First-principles data

## hexagonal ordered InSe$_{0.25}$S$_{0.75}$ (P6$_3$/mmc, no. 194), wavelength: 405, thickness: 500, diameter: 20, bias: 1.2, gap: HSE06, bands: semilocal
HSE06, with r²SCAN's spin-orbit correction results
calculated photodiode band gap: 1.57 eV

## trigonal ordered Ge$_{0.75}$Si$_{0.25}$ (P3m1, no. 156), wavelength: 940, thickness: 600, diameter: 5, bias: 1.2, gap: HSE06, bands: hse06, shift: 0.2
HSE06, with r²SCAN's spin-orbit correction and a shift set by hand results
remark: with an input set by hand
calculated photodiode band gap: 0.77 eV

## tetragonal LuYGaSbO$_7$ (P4$_1$22, no. 91)
HSE06, with r²SCAN's spin-orbit correction results
calculated photodiode band gap: 4.21 eV

## ZnSnSe3 (C2221), wavelength: 470, thickness: 400, diameter: 20, bias: 0.8, gap: HSE06, bands: semilocal
HSE06, with r²SCAN's spin-orbit correction results
calculated photodiode band gap: 1.72 eV

## rhombohedral TlMg$_2$SbO$_6$ (R$\bar{3}$, no. 148)
HSE06, with r²SCAN's spin-orbit correction results
calculated photodiode band gap: 3.10 eV

## SiCH3 (P-3), wavelength: 355, thickness: 2000, diameter: 50, bias: 3, gap: HSE06, bands: semilocal
HSE06, without spin-orbit coupling results
calculated photodiode band gap: 2.26 eV

## monoclinic As$_2$SO$_8$ (Cc, no. 9), wavelength: 266, thickness: 1200, diameter: 40, bias: 3, gap: HSE06, bands: semilocal
HSE06, with r²SCAN's spin-orbit correction results
calculated photodiode band gap: 3.69 eV

## CuZn2InS4 (I-4), wavelength: 405, thickness: 500, diameter: 20, bias: 1.2, gap: HSE06, bands: semilocal
HSE06, with r²SCAN's spin-orbit correction results
calculated photodiode band gap: 1.99 eV

## orthorhombic ordered Cd$_{0.5}$Zn$_{0.5}$CN$_2$ (I2$_1$2$_1$2$_1$, no. 24), wavelength: 248, thickness: 2000, diameter: 50, bias: 3, gap: HSE06, bands: semilocal
HSE06, with r²SCAN's spin-orbit correction results
calculated photodiode band gap: 4.11 eV

## Ca4MgAl10C10 (C2/m), wavelength: 405, thickness: 400, diameter: 20, bias: 0.8, gap: HSE06, bands: semilocal, shift: 0.094
HSE06, with a shift set by hand results
remark: with an input set by hand
calculated photodiode band gap: 1.90 eV

## monoclinic CaMgAl$_4$C$_4$ (P2/m, no. 10), wavelength: 405, thickness: 400, diameter: 20, bias: 0.8, gap: HSE06, bands: semilocal
HSE06, without spin-orbit coupling results
calculated photodiode band gap: 2.03 eV

## tetragonal ordered Na$_{0.5}$Li$_{0.5}$Zn$_2$InTe$_4$ (P$\bar{4}$2m, no. 111), wavelength: 470, thickness: 400, diameter: 20, bias: 0.8, gap: HSE06, bands: semilocal, shift: 0.39
HSE06, with r²SCAN's spin-orbit correction and a shift set by hand results
remark: with an input set by hand
calculated photodiode band gap: 2.10 eV